{"formula": "BeAg2TiS4", "sg": "I-42m", "xc": "r²SCAN", "hole effective mass m_h* harmonically averaged over directions [m_e]": 2.967}
{"formula": "Ca2HgI4", "sg": "R-3m", "xc": "rVV10", "hole effective mass m_h* harmonically averaged over directions [m_e]": 0.618, "VRH shear modulus G [GPa]": 7.38, "VRH Young's modulus [GPa]": 18.86, "single-crystal elastic constant C11 [GPa]": 28.51, "single-crystal elastic constant C12 [GPa]": 8.33}
{"formula": "BaSrAl3GaO8", "sg": "P3", "xc": "r²SCAN", "remark": "doubtful", "hole effective mass m_h* harmonically averaged over directions [m_e]": 2.384}
{"formula": "ZnLuGaSe2STe", "sg": "P1", "xc": "PBEsol+U", "hole effective mass m_h* harmonically averaged over directions [m_e]": 0.407}
{"formula": "SnHfO3", "sg": "R3m", "xc": "r2SCAN+rVV10", "hole effective mass m_h* harmonically averaged over directions [m_e]": 0.914}
{"formula": "HfTi2GeC4", "sg": "P3m1", "xc": "GGA-PBEsol", "remark": "doubtful", "hole effective mass m_h* harmonically averaged over directions [m_e]": 0.975}
{"formula": "ScAgS2", "sg": "P-421m", "xc": "r²SCAN", "hole effective mass m_h* harmonically averaged over directions [m_e]": 0.600, "largest normal-mode wavenumber at the simulation cell's Brillouin-zone center [cm^-1]": 312.0}
{"formula": "Na2CaGeCl6", "sg": "R3", "xc": "LDA", "hole effective mass m_h* harmonically averaged over directions [m_e]": 3.217}
{"formula": "Cs2CdGeS4", "sg": "I-4", "xc": "LDA", "hole effective mass m_h* harmonically averaged over directions [m_e]": 1.620}
{"formula": "SnSi3O8", "sg": "Pmmm", "xc": "LDA", "hole effective mass m_h* harmonically averaged over directions [m_e]": 1.333, "VRH shear modulus G [GPa]": 160.9, "VRH Young's modulus [GPa]": 405.1, "Hill-averaged Poisson ratio": 0.259, "polycrystalline longitudinal elastic wave velocity v_l [km/s]": 9.738}
{"formula": "Na2PoI6", "sg": "I4/m", "xc": "MVS", "remark": "doubtful", "hole effective mass m_h* harmonically averaged over directions [m_e]": 1.377}
{"formula": "LiAg4F5", "sg": "I4/m", "xc": "GGA-PBEsol", "remark": "doubtful: the gap is so narrow that the bands may be inverted", "hole effective mass m_h* harmonically averaged over directions [m_e]": 2.032}
{"formula": "Be2GeTiP4", "sg": "I-4", "xc": "GGA-PBEsol", "remark": "doubtful", "hole effective mass m_h* harmonically averaged over directions [m_e]": 1.659}
{"formula": "BaMg2S3", "sg": "Immm", "xc": "GGA-PBEsol", "hole effective mass m_h* harmonically averaged over directions [m_e]": 0.487, "VRH shear modulus G [GPa]": 32.52, "VRH Young's modulus [GPa]": 82.33, "Hill-averaged Poisson ratio": 0.266, "polycrystalline longitudinal elastic wave velocity v_l [km/s]": 5.423}
{"formula": "CsRbYInO4", "sg": "P2/m", "xc": "LDA", "hole effective mass m_h* harmonically averaged over directions [m_e]": 1.119}
{"formula": "Be2Ge2PAs3", "sg": "C2", "xc": "SCAN+rVV10", "hole effective mass m_h* harmonically averaged over directions [m_e]": 0.200}
{"formula": "SrCaTe6", "sg": "P-4", "xc": "r²SCAN", "hole effective mass m_h* harmonically averaged over directions [m_e]": 0.658}
{"formula": "ScSbCo2O6", "sg": "R3", "xc": "HISS", "remark": "not the ground state", "hole effective mass m_h* harmonically averaged over directions [m_e]": 3.484, "maximum site-projected spin moment [μ_B]": 2.698}
{"formula": "Hg2SiS4", "sg": "I-42m", "xc": "r²SCAN", "hole effective mass m_h* harmonically averaged over directions [m_e]": 0.716}
{"formula": "Mg2HgZnTeSe3", "sg": "Pmm2", "xc": "GGA-PBEsol", "hole effective mass m_h* harmonically averaged over directions [m_e]": 0.248, "VRH shear modulus G [GPa]": 16.10, "VRH Young's modulus [GPa]": 43.52, "largest normal-mode wavenumber at the simulation cell's Brillouin-zone center [cm^-1]": 286.3, "mixing enthalpy with respect to Pmm2 Mg2HgZnTe4 and Pmm2 Mg2HgZnSe4 [meV/atom]": 13.24, "Hill-averaged Poisson ratio": 0.351}
{"formula": "FrPdH", "sg": "Cmcm", "xc": "optB88-vdW", "remark": "doubtful", "hole effective mass m_h* harmonically averaged over directions [m_e]": 1.521}
{"formula": "Sr3CaTa2O9", "sg": "P-3m1", "xc": "r2SCAN+D3(BJ)", "hole effective mass m_h* harmonically averaged over directions [m_e]": 1.397, "largest normal-mode wavenumber at the simulation cell's Brillouin-zone center [cm^-1]": 888.6}
{"formula": "Na8SeS3", "sg": "Pm-3m", "xc": "TPSS", "hole effective mass m_h* harmonically averaged over directions [m_e]": 0.968, "mixing enthalpy with respect to Fm-3m Na2Se and Fm-3m Na2S [meV/atom]": 4.284}
{"formula": "Ag2SnGeBr6", "sg": "R3", "xc": "TASK", "remark": "doubtful", "hole effective mass m_h* harmonically averaged over directions [m_e]": 1.830}